DFT results

- AlHF2 adsorbed on RhAl(110) exposing both Al and Rh atoms: r²SCAN+rVV10//rev-vdW-DF2 (remark: the same calculation in rev-vdW-DF2 missed its lab check) chemisorption or physisorption energy (negative if bound) -3.03 eV, formation energy relative to Al(s), HF(g) and H2(g) -5.20 eV
- Zr(NMe2)4 adsorbed on bare Ta(110), molecular adsorbate, areal density 0.81 nm⁻²: rev-vdW-DF2 (remark: the same calculation in r2SCAN+rVV10 missed its lab check) E_slab+ads − E_slab − E_ads,free -3.04 eV
- HCl adsorbed on hydroxylated MgO(111), with 13.1 bridging OH per nm², molecular adsorbate, areal density 1.09 nm⁻²: RPBE-D3//r²SCAN+rVV10 (remark: not checked against measurements; at best metastable, as a reacted form is lower in r2SCAN+rVV10) E_slab+ads − E_slab − E_ads,free -0.17 eV
- Cl2/hydroxylated m-HfO2(-111), OH density 2.3 nm⁻² terminal and 2.3 nm⁻² bridging, molecular adsorbate, areal density 0.76 nm⁻²: HSE06-D3//r²SCAN+rVV10 (remark: not checked against measurements) E_slab+ads − E_slab − E_ads,free -0.65 eV
- MoCl4 adsorbed on Mo(110) with an H precoverage of 5.3 nm⁻², lateral cell area: 1.12 nm²: RPBE//rev-vdW-DF2 (remark: the same calculation in rev-vdW-DF2 missed its lab check on clean surfaces; it may split as it lands) chemisorption or physisorption energy (negative if bound) -3.55 eV
- Cl adatom on Si-terminated tetragonal MoSi2(112) at an initial O coverage of 14.5 nm⁻², lateral cell area: 1.24 nm²: optB88-vdW//rev-vdW-DF2 (remark: the same calculation in rev-vdW-DF2 missed its lab check on clean surfaces; the surface itself rearranges; the layer rearranges into a higher form than its reference, and a lower one may exist; the layer has a lower arrangement that the search missed; may include a further rebuilding of the surface) chemisorption or physisorption energy (negative if bound) -3.43 eV, ΔΔE_ads vs. clean surface (positive = weaker binding) 0.34 eV
- SiMe3Cl adsorbed on β-Si3N4(0001) with 6.0 OH and 6.0 NH per nm², molecular adsorbate, areal density 0.67 nm⁻²: RPA@PBEsol//r²SCAN+rVV10 (remark: not checked against measurements; the surface is metastable, as it has a lower form) E_slab+ads − E_slab − E_ads,free -0.32 eV
- benzotriazole adsorbed on 4H-SiC(0001), with one OH on each top Si atom, molecular adsorbate, areal density 1.02 nm⁻²: r²SCAN+rVV10 in VASP (remark: not checked against measurements; an idealized termination) E_slab+ads − E_slab − E_ads,free -0.75 eV
- SbH3 adsorbed on the bare (111) facet of Cu, molecular adsorbate, areal density 1.14 nm⁻²: RPBE (remark: the same calculation in r2SCAN+rVV10 missed its lab check; at best metastable, as a reacted form is lower in r2SCAN+rVV10) E_slab+ads − E_slab − E_ads,free -0.19 eV
- SiMe3(NMe2) adsorbed on W(110), with half a layer of O in threefold hollows (2×1), coverage 0.88 per nm², intact: vdW-DF2 (remark: not checked against measurements) E_slab+ads − E_slab − E_ads,free -0.69 eV
- 2,2,6,6-tetramethyl-3,5-heptanedione (enol) adsorbed on amorphous SiO2 with 4.1 Si-CH3 per nm², coverage 0.34 per nm², intact: RPBE-D3//r²SCAN+rVV10 (remark: not checked against measurements; one small patch, and a learned potential made the glass; at best metastable, as a reacted form is lower in r2SCAN+rVV10) E_slab+ads − E_slab − E_ads,free -0.70 eV
- Hf(NEtMe)4 adsorbed on fluorinated wurtzite ZnO(10-10), with 11.9 F per nm², molecular adsorbate, areal density 0.50 nm⁻²: RPBE-D3//r²SCAN+rVV10 (remark: not checked against measurements; the surface is metastable, as it has a lower form; a bond of the surface opens) E_slab+ads − E_slab − E_ads,free -2.39 eV
- PH3 on the bare Cu2O(111) surface, molecular adsorbate, areal density 0.81 nm⁻²: ωB97M-V//r²SCAN+rVV10 (remark: not checked against measurements; distant slab atoms move, so it may depend on the cell's size; the surface is metastable, as it has a lower form) E_slab+ads − E_slab − E_ads,free -1.64 eV
- SiH4 adsorbed on the hydroxylated (0001) surface of α-Al2O3, with 15.3 bridging OH groups per nm², molecular adsorbate, areal density 0.73 nm⁻²: ωB97M-V//r²SCAN+rVV10 (remark: not checked against measurements) E_slab+ads − E_slab − E_ads,free -0.34 eV
- N2O adsorbed on Si(110), with one H on each top Si atom, coverage 0.80 per nm², intact: r²SCAN+rVV10 (remark: not checked against measurements; at best metastable, as a reacted form is lower in r2SCAN+rVV10) E_slab+ads − E_slab − E_ads,free -0.15 eV
- HI adsorbed on the Al-terminated Al3Ta(110) surface: r²SCAN+rVV10//rev-vdW-DF2 (remark: the same calculation in rev-vdW-DF2 missed its lab check; some starts fell apart, so it may be short-lived) chemisorption or physisorption energy (negative if bound) -0.31 eV